Computed values

We ran MACE-MPA-0 (machine-learned potential) on low cristobalite (silicon dioxide) and found that its energy relative to the Cc phase is -0.29 meV atom⁻¹.